Computed values

Crystal & System & Theory & Remark & Tilt of the tails from the surface normal [degrees] \\
\hline
bare Mo(110) & ordered monolayer of the thiol C6HF5S (R-SH → RS* + ½ H2, R = pentafluorophenyl), 2.86 molecules per nm², 1 per cell & rev-vdW-DF2 & this kind of calculation missed its lab check; such tilts were far too large; a packing with broken molecules is lower, so the layer may not last & 36 \\
fully OH-capped 4H-SiC(0001) surface, one OH per topmost Si & ordered monolayer of the aminosilane C16H34F3NSi (O-H* + R-SiMe2(NMe2) → O-SiMe2R* + HNMe2, R = 12,12,12-trifluorododecyl), 2.04 molecules per nm², 1 per cell & rev-vdW-DF2 & this kind of calculation missed its lab check; on the hexagonally stacked one of this polytype's two terraces; such tilts were far too large; the reference surface relaxed to a lower form & 66 \\
bare Ta(110) & ordered monolayer of the phosphonic acid C11H26NO3P (R-PO(OH)2 → RPO3H* + ½ H2, R = 11-aminoundecyl), 4.35 molecules per nm², 1 per cell & rev-vdW-DF2 & this kind of calculation missed its lab check; such tilts were far too large & 37 \\
pristine MgO(100) & ordered monolayer of the thiol C4H10S (R-SH → RS* + H*, R = butyl, H* on a surface anion), 3.79 molecules per nm², 1 per cell & rev-vdW-DF2 & this kind of calculation missed its lab check; such tilts were far too large; protons moved, so the layer isn't quite the equation's product & 40 \\